amorphous In-Zn oxide (In:Zn = 1:3), Zn atom (bonded to 4 O and 1 H; to 4 O without the defect; 1.89 Å from the defect) at an O vacancy holding two H (charge 0; as two H on metals; the missing O was bonded to 4 Zn; nearest metals Zn at 1.7 Å, Zn at 2.0 Å, Zn at 2.5 Å, Zn at 3.1 Å and Zn at 3.4 Å) | HSE06 on r2SCAN geometries (remark: such values missed their lab check; a learned potential made the glass; includes a lasting rearrangement of the glass) | quadrupole coupling C_Q of ⁶⁷Zn 9.3 MHz
non-crystalline Ga-Zn oxide of metal composition Ga:Zn = 1:1, Zn atom (bonded to 4 O at 1.88 to 2.28 Å), pristine structure from quench run 4 | r²SCAN (remark: such values missed their lab check; a learned potential made the glass) | quadrupole coupling C_Q of ⁶⁷Zn 35.3 MHz | field-gradient asymmetry η 0.35
non-crystalline In-Zn oxide of metal composition In:Zn = 1:5, Zn atom (bonded to 4 O; 3.77 Å from the defect) at an O vacancy holding two H (charge 0; as two H on metals; the missing O was bonded to 2 In and 2 Zn; nearest metals Zn at 2.1 Å, Zn at 2.1 Å, In at 2.2 Å, In at 2.8 Å and Zn at 3.2 Å) | r²SCAN (remark: such values missed their lab check; a learned potential made the glass) | quadrupole coupling C_Q of ⁶⁷Zn -11.3 MHz | field-gradient asymmetry η 0.24
non-crystalline Ga-Zn oxide of metal composition Ga:Zn = 1:5, Zn atom (bonded to 4 O; 2.63 Å from the defect) at interstitial H (charge -1; as a hydroxyl; nearest metals Zn at 2.5 Å, Zn at 2.5 Å, Zn at 2.6 Å, Zn at 2.6 Å and Zn at 2.9 Å) | r²SCAN (remark: such values missed their lab check; a learned potential made the glass; it may ionize in a larger cell; metals trap two of the electrons, and in HSE06 such forms are almost never as stable as charge +1; includes a lasting rearrangement of the glass) | quadrupole coupling C_Q of ⁶⁷Zn 25.0 MHz | field-gradient asymmetry η 0.43
a-InGaZnO (In:Ga:Zn = 1:1:4), Zn atom (bonded to 4 O; 3.17 Å from the defect) at an O vacancy with one H 2.9 Å away (charge -1; as H on metal; the missing O was bonded to 4 Zn; the metals nearest to the vacant site are Zn at 1.1 Å, Zn at 1.6 Å, Zn at 2.2 Å, Zn at 3.2 Å and Zn at 3.3 Å) | r²SCAN (remark: such values missed their lab check; a learned potential made the glass; metals trap two of the electrons, and in HSE06 such forms are almost never as stable as charge +1; includes a lasting rearrangement of the glass) | quadrupole coupling C_Q of ⁶⁷Zn 35.5 MHz | field-gradient asymmetry η 0.48
non-crystalline Ga-Zn oxide of metal composition Ga:Zn = 1:2, Zn atom (bonded to 5 O at 1.99 to 2.23 Å), pristine structure from quench run 4 | HSE06 on r2SCAN geometries (remark: such values missed their lab check; a learned potential made the glass) | quadrupole coupling C_Q of ⁶⁷Zn 16.2 MHz
non-crystalline In-Zn oxide of metal composition In:Zn = 1:2, Zn atom (bonded to 4 O and 1 H; to 4 O without the defect; 1.87 Å from the defect) at an O vacancy holding one H (charge +1; as H on metal; the missing O was bonded to 3 In and 2 Zn; nearest metals Zn at 1.9 Å, In at 2.1 Å, In at 2.5 Å, In at 2.7 Å and Zn at 2.7 Å) | HSE06 on r2SCAN geometries (remark: such values missed their lab check; a learned potential made the glass) | quadrupole coupling C_Q of ⁶⁷Zn -29.6 MHz
amorphous In-Zn oxide (In:Zn = 1:1), Zn atom (bonded to 4 O; 3.05 Å from the defect) (the lower in coupling of 2 such) at interstitial H (charge +1; as a hydroxyl; nearest metals In at 2.6 Å, In at 2.7 Å, In at 2.8 Å, Zn at 3.0 Å and In at 3.1 Å) | HSE06 on r2SCAN geometries (remark: such values missed their lab check; a learned potential made the glass) | quadrupole coupling C_Q of ⁶⁷Zn -29.3 MHz
a-InGaZnO (In:Ga:Zn = 1:2:1), Zn atom (bonded to 4 O at 1.91 to 2.03 Å), pristine structure from quench run 6 | r²SCAN (remark: such values missed their lab check; a learned potential made the glass) | quadrupole coupling C_Q of ⁶⁷Zn 13.9 MHz | field-gradient asymmetry η 0.89
non-crystalline In-Zn oxide of metal composition In:Zn = 2:1, Zn atom (bonded to 4 O; 3.93 Å from the defect) at an O vacancy holding two H (charge +2; as one H on metal and a hydroxyl; the missing O was bonded to 1 In and 2 Zn; nearest metals Zn at 1.7 Å, In at 2.1 Å, Zn at 2.5 Å, In at 3.4 Å and In at 3.5 Å) | LAK on r2SCAN geometries (remark: such values missed their lab check; a learned potential made the glass; the sign means little, as η is near 1) | quadrupole coupling C_Q of ⁶⁷Zn -12.6 MHz
amorphous Ga-Zn oxide (Ga:Zn = 2:1), Zn atom (bonded to 4 O; 2.45 Å from the defect) at interstitial H (charge -1; as a hydroxyl; nearest metals Ga at 2.4 Å, Zn at 2.4 Å, Zn at 2.5 Å, Ga at 3.0 Å and Ga at 3.4 Å) | HSE06 on r2SCAN geometries (remark: such values missed their lab check; a learned potential made the glass; metals trap two of the electrons; includes a lasting rearrangement of the glass) | quadrupole coupling C_Q of ⁶⁷Zn 23.6 MHz
a-InGaZnO (In:Ga:Zn = 1:3:6), Zn atom (bonded to 4 O; 2.52 Å from the defect) at interstitial H (charge +1; as a hydroxyl; nearest metals Zn at 2.5 Å, Ga at 2.7 Å, In at 2.8 Å, Zn at 3.0 Å and Zn at 3.1 Å) | LAK on r2SCAN geometries (remark: such values missed their lab check; a learned potential made the glass) | quadrupole coupling C_Q of ⁶⁷Zn -22.9 MHz